Simulation summary

crystal & method & ionization potential [eV] & electron affinity (EA) [eV] \\
\hline
(111) surface of diamond strained by +2.5% and fully terminated with equal numbers of chlorine, fluorine and hydrogen atoms & r2SCAN & 6.27 & 2.05 \\